DFT results

Ca2ZrPbO6 (space group P4/mmm, No. 123) by DFT-PBEsol => ΔHf -2.39 eV atom⁻¹
V2RuNiSi2 (space group R3m, No. 160) by PET-OMat-S (machine-learned potential) => ΔHf -0.11 eV atom⁻¹
TiSnTe4 (space group P3m1) by PET-OMat-S (machine-learned potential) (remark: doubtful: it includes the strain energy of another functional's geometry) => ΔHf -0.37 eV atom⁻¹
Sn2S3Se, sheet by r2SCAN+rVV10 (remark: doubtful: it includes the strain energy of another functional's geometry) => ΔHf -0.47 eV atom⁻¹
BiSb3S6 (space group Cm, No. 8) by MACE-MPA-0+D3(BJ) (machine-learned potential) => ΔHf -0.38 eV atom⁻¹
AuBiS2 (space group P3m1) by DFT (r2SCAN) (remark: doubtful: it includes the strain energy of another functional's geometry) => ΔHf 0.01 eV atom⁻¹
Sc4Zr2Ni2In (space group Immm, No. 71) by DFT-PBE => ΔHf -0.33 eV atom⁻¹
cubic Laves phase TaCo2 by DFT-PBE => ΔHf -0.22 eV atom⁻¹